DFT results

Calculations on the (131) surface of V3FeNi2Si3 (Amm2) with r2SCAN meta-GGA yield a surface energy of 2.23 J/m2.

With r2SCAN meta-GGA, we obtain for a (110)-oriented surface of tetragonal LiFe2Ga4 intermetallic (P4/mmm, tetragonal) a surface energy of 1.21 J/m2.

Calculations on a (010)-oriented surface of monoclinic Ti5Mn8 intermetallic (Cm, monoclinic) with r2SCAN meta-GGA yield a surface energy of 2.05 J/m2.

With r2SCAN meta-GGA, we obtain for orthorhombic Y3ThSbO5(105) surface (Imm2, orthorhombic) a surface energy of 0.82 J/m2.

With r2SCAN meta-GGA, we obtain for a (116)-oriented surface of tetragonal yttrium manganese boride (YMn2B2) (I4/mmm, tetragonal) a surface energy of 2.10 J/m2.

With r2SCAN meta-GGA, we obtain for a (01-15)-oriented surface of rhombohedral titanium tungsten carbide (Ti3W4C5) (R-3m, rhombohedral) a surface energy of 2.74 J/m2.

With r2SCAN meta-GGA, we obtain for the (001) surface of CsTi3Bi3 (Immm) a surface energy of 0.16 J/m2.

With r2SCAN meta-GGA, we obtain for chalcopyrite copper iron diselenide(100) surface (remark: may be polar) a surface energy of 0.61 J/m2.

With r2SCAN+rVV10, we obtain for a (111)-oriented surface of orthorhombic potassium thallium bromide (KTlBr4) (P2_12_12_1, orthorhombic) a surface energy of 0.20 J/m2.

With r2SCAN meta-GGA, we obtain for the (010) surface of V2NiPtSi2 (Pmn21) a surface energy of 2.26 J/m2.

Calculations on the (10-12) surface of Ti3SiC2 (P63/mmc) with r2SCAN meta-GGA yield a surface energy of 2.39 J/m2.

Calculations on a (110)-oriented surface of orthorhombic zirconium tungsten nitride (ZrWN2) (Pnma, orthorhombic) with r2SCAN meta-GGA yield a surface energy of 2.13 J/m2.

Calculations on a (10-11)-oriented surface of hexagonal calcium gold arsenide (CaAuAs) (P6_3/mmc, hexagonal) with r2SCAN+rVV10 yield a surface energy of 0.88 J/m2.

With r2SCAN meta-GGA, we obtain for rhombohedral K4CdAsP(10-11) surface (R3m, rhombohedral) a surface energy of 0.21 J/m2.

Calculations on the (111) surface of Ti3NbFe6Sb4 (Cmm2) with r2SCAN meta-GGA yield a surface energy of 1.47 J/m2.

With r2SCAN+U, we obtain for a (0001)-oriented surface of rhombohedral iron aluminum rhodium oxide (FeAlRh2O6) (R3, rhombohedral) a surface energy of 1.32 J/m2.